Calculated properties

Formula  Space group  Functional  Result
Ruddlesden-Popper K₃Mn₂F₇  -  r2SCAN+U  theoretical density 3.17 g cm⁻³; formation energy with respect to competing phases 0 meV per atom
SeOCl2  P-1  r2SCAN+D4  ΔEf -0.57 eV/atom
cubic ScPt₂Sn  Fm3̄m  DFT (r2SCAN)  total magnetic moment per atom 0.00 Bohr magnetons per atom
cubic MgZrNiZn  F4̄3m  r2SCAN+rVV10  theoretical density 6.26 g cm⁻³; cohesive energy (E_coh) 3.88 eV/atom; electronic density of states at the Fermi level N(EF) 0.478 per eV per atom